Relaxed structures from a DFT study of the aqueous equilibrium [Bi(C6H6O7)(H2O)5]⁺ ⇌ [Bi(C6H5O7)(H2O)4] + H2O + H⁺; ligand, in any protonation state: citrate

They can include metastable forms and fragments. Learned potentials proposed many of the starting structures.

A dissolved species (1 Bi, 6 C, 16 H and 12 O atoms, charge +1, singlet), relaxed in B3LYP-D4 in a continuum of water:
35
pbc="F F F"
Bi -0.794 -1.306 0.247
O 0.867 0.52 0.561
C 1.048 1.243 -0.668
C 2.067 0.475 -1.519
C 1.839 -1.006 -1.825
O 0.973 -1.702 -1.165
O 2.558 -1.52 -2.694
C 1.596 2.644 -0.358
C 0.684 3.438 0.542
O 0.754 4.747 0.361
O -0.036 2.924 1.39
C -0.31 1.355 -1.425
O -0.456 2.244 -2.267
O -1.211 0.481 -1.141
H 3.039 0.522 -1
H 2.2 0.997 -2.476
H 2.556 2.539 0.175
H 1.791 3.196 -1.284
O 0.748 -1.867 2.303
O -0.585 -3.92 0.542
O -1.739 -2.395 -1.823
O -3.434 -1.286 0.321
O -1.874 0.389 2.021
H 0.485 1.154 1.209
H 0.18 5.208 1.005
H 1.181 -1.066 2.639
H 0.228 -2.204 3.051
H 0.198 -4.133 1.075
H -0.436 -4.362 -0.31
H -2.457 -3.02 -1.629
H -1.048 -2.922 -2.258
H -3.825 -2.154 0.512
H -3.591 -0.75 1.117
H -1.644 1.318 1.848
H -1.556 0.216 2.922

A dissolved species (1 Bi, 6 C, 18 H and 13 O atoms, charge +1, singlet), relaxed in B3LYP-D4 in a continuum of water:
38
pbc="F F F"
Bi -1.059 -1.337 -0.119
O 1.999 3.14 -1.386
C 1.262 2.344 -0.473
C -0.227 2.83 -0.488
C -1.167 1.903 0.263
O -1.697 0.944 -0.415
O -1.344 2.056 1.491
C 1.877 2.523 0.913
C 3.285 1.998 1.031
O 3.818 1.23 0.253
O 3.902 2.454 2.126
C 1.262 0.873 -0.944
O 0.943 -0.007 -0.076
O 1.466 0.652 -2.155
H -0.25 3.834 -0.041
H -0.537 2.89 -1.539
H 1.274 2.006 1.674
H 1.868 3.589 1.183
O -2.45 -3.056 1.32
O -1.357 -3.694 -1.265
O -0.502 -1.13 -2.554
O 0.719 -2.803 0.953
O -3.418 -1.387 -1.058
O -1.057 -0.493 2.239
H 1.964 2.683 -2.246
H 4.796 2.065 2.185
H -2.015 -3.256 2.165
H -3.324 -2.71 1.562
H -0.52 -4.126 -1.5
H -1.74 -4.242 -0.56
H -0.261 -1.988 -2.938
H 0.313 -0.564 -2.599
H 0.765 -3.673 0.521
H 1.598 -2.407 0.827
H -3.531 -2.134 -1.67
H -3.6 -0.591 -1.586
H -1.786 -0.893 2.74
H -1.269 0.477 2.165

A dissolved species (1 Bi, 6 C, 14 H and 11 O atoms, charge +1, singlet), relaxed in B3LYP-D4 in a continuum of water:
32
pbc="F F F"
Bi -0.579 1.28 -1.096
O 0.51 0.452 0.955
C 0.175 -0.935 1.153
C -1.16 -0.987 1.904
C -2.365 -0.244 1.327
O -2.232 0.577 0.339
O -3.462 -0.437 1.87
C 1.268 -1.605 1.998
C 2.632 -1.526 1.36
O 3.442 -2.513 1.701
O 2.975 -0.61 0.62
C 0.041 -1.664 -0.219
O -0.224 -0.937 -1.255
O 0.158 -2.887 -0.264
H -0.998 -0.568 2.91
H -1.452 -2.037 2.046
H 1.006 -2.648 2.208
H 1.339 -1.08 2.965
O 2.043 1.206 -1.639
O -2.626 0.826 -2.366
O -1.863 3.501 -0.373
O -0.042 1.064 -3.598
H 1.482 0.499 0.816
H 4.325 -2.377 1.303
H 2.51 0.54 -1.102
H 2.487 2.046 -1.441
H -2.847 1.509 -3.023
H -3.372 0.803 -1.741
H -2.375 3.347 0.438
H -1.253 4.223 -0.15
H -0.459 0.296 -4.024
H 0.915 0.886 -3.621

A dissolved species (1 Bi, 6 C, 12 H and 10 O atoms, charge +1, singlet), relaxed in B3LYP-D4 in a continuum of water:
29
pbc="F F F"
Bi -1.439 1.426 -0.681
O 0.078 0.668 1.055
C 0.348 -0.738 0.921
C -0.753 -1.553 1.617
C -2.212 -1.274 1.24
O -2.527 -0.263 0.501
O -3.068 -2.042 1.7
C 1.714 -1.026 1.541
C 2.848 -0.279 0.882
O 2.744 0.466 -0.079
O 4.016 -0.528 1.466
C 0.358 -1.083 -0.591
O -0.271 -0.287 -1.403
O 0.91 -2.11 -0.966
H -0.675 -1.372 2.702
H -0.564 -2.625 1.467
H 1.694 -0.753 2.608
H 1.94 -2.102 1.499
O 0.899 2.399 -1.057
O -1.086 2.108 -3.072
O -3.176 0.423 -2.106
H 1.042 3.22 -0.558
H -3.775 -0.093 -1.538
H -0.146 2.343 -3.166
H 1.535 1.749 -0.682
H -0.181 0.887 1.968
H -1.243 1.397 -3.716
H 4.727 -0.031 1.017
H -3.735 1.073 -2.567

A dissolved species with 12 outer waters (1 Bi, 6 C, 40 H and 24 O atoms, charge +1, singlet), relaxed in B3LYP-D4 in a continuum of water:
71
pbc="F F F"
Bi 0.021 -0.888 -0.274
O 1.617 1.094 0.081
C 1.715 1.865 -1.12
C 2.758 1.198 -2.027
C 2.71 -0.311 -2.244
O 1.819 -1.049 -1.7
O 3.6 -0.804 -2.97
C 2.182 3.297 -0.795
C 1.181 4.048 0.047
O 1.042 5.315 -0.242
O 0.558 3.475 0.945
C 0.318 1.916 -1.803
O 0.042 2.873 -2.546
O -0.498 0.967 -1.551
H 3.756 1.409 -1.612
H 2.733 1.673 -3.019
H 3.117 3.229 -0.215
H 2.397 3.848 -1.717
O 1.896 -1.445 1.459
O 0.327 -3.538 -0.205
O -0.819 -1.736 -2.451
O -2.611 -0.715 -0.036
O -0.581 0.704 1.702
H 1.13 1.631 0.745
H 0.345 5.786 0.341
H 2.29 -0.618 1.776
H 1.486 -1.883 2.252
H 1.28 -3.691 0.025
H 0.265 -3.862 -1.132
H -1.791 -1.925 -2.473
H -0.35 -2.561 -2.721
H -2.844 -1.234 0.779
H -2.803 0.221 0.186
H -1.341 1.221 1.357
H -0.915 0.205 2.486
O -2.606 3.42 -1.833
H -1.719 3.23 -2.216
H -3.237 3.084 -2.486
O -1.806 4.217 2.119
H -0.92 3.919 1.803
H -1.786 4.117 3.083
O 3.028 -3.687 0.192
H 3.238 -3.57 -0.762
H 2.93 -2.787 0.563
O 3.33 -3.496 -2.611
H 4.023 -3.984 -3.081
H 3.478 -2.534 -2.818
O -1.36 -0.827 3.826
H -1.502 -0.477 4.719
H -0.616 -1.478 3.888
O 0.579 -2.684 3.467
H 1.051 -3.186 4.148
H -0.014 -3.335 2.994
O -3.06 -2.166 2.193
H -3.963 -2.309 2.514
H -2.588 -1.661 2.901
O -1.125 -4.182 2.028
H -1.89 -3.564 2.041
H -0.691 -4.033 1.156
O -2.809 2.068 0.586
H -2.658 2.801 1.221
H -2.714 2.497 -0.298
O 0.647 -4 -2.902
H 1.631 -3.884 -2.904
H 0.452 -4.743 -3.491
O -3.529 -1.889 -2.302
H -3.922 -2.749 -2.09
H -3.38 -1.448 -1.431
O -0.794 6.576 1.095
H -1.288 5.869 1.575
H -0.443 7.161 1.785

A dissolved species with 12 outer waters (1 Bi, 6 C, 36 H and 22 O atoms, charge +1, singlet), relaxed in B3LYP-D4 in a continuum of water:
65
pbc="F F F"
Bi -1.579 0.602 0.549
O -0.013 -0.517 2.034
C 0.021 -1.922 1.806
C -1.12 -2.629 2.57
C -2.536 -2.125 2.283
O -2.725 -0.89 1.99
O -3.484 -2.929 2.39
C 1.388 -2.46 2.23
C 2.533 -1.887 1.426
O 2.402 -1.031 0.553
O 3.698 -2.402 1.748
C -0.198 -2.161 0.297
O -0.821 -1.246 -0.368
O 0.162 -3.219 -0.225
H -0.947 -2.48 3.649
H -1.079 -3.709 2.381
H 1.558 -2.219 3.292
H 1.423 -3.556 2.148
O 0.839 1.335 0.271
O -1.404 1.276 -1.839
O -3.548 -0.188 -0.658
H 1.064 1.565 -0.671
H -4.225 -0.716 -0.152
H -0.471 1.497 -2.101
H 1.364 0.533 0.484
H -0.154 -0.294 3.016
H -1.655 0.495 -2.409
H 4.449 -1.999 1.197
H -3.99 0.596 -1.068
O 1.198 1.631 -2.336
H 1.617 0.745 -2.486
H 1.685 2.311 -2.866
O 1.246 2.357 4.619
H 1.146 2.739 3.708
H 2.184 2.127 4.696
O 0.791 3.357 2.13
H 0.876 2.651 1.445
H 1.396 4.059 1.848
O 0.365 4.869 -5.046
H -0.225 5.324 -4.424
H 0.645 5.562 -5.665
O -5.314 -1.818 0.593
H -4.768 -2.219 1.312
H -6.038 -1.364 1.051
O -4.086 2.156 -1.935
H -4.324 2.91 -1.373
H -3.108 2.172 -1.985
O 0.011 -2.6 -2.936
H 0.142 -3.348 -3.537
H 0.007 -2.981 -2.026
O 2.441 3.546 -3.805
H 2.93 4.179 -3.258
H 1.727 4.076 -4.236
O 2.192 -0.907 -2.367
H 1.456 -1.507 -2.626
H 2.294 -1.038 -1.406
O 5.724 -1.461 0.381
H 5.512 -1.369 -0.563
H 5.977 -0.567 0.664
O -0.355 0.188 4.494
H -0.053 -0.485 5.123
H 0.262 0.96 4.61
O -2.231 -0.926 -3.16
H -1.49 -1.571 -3.088
H -2.784 -1.08 -2.372
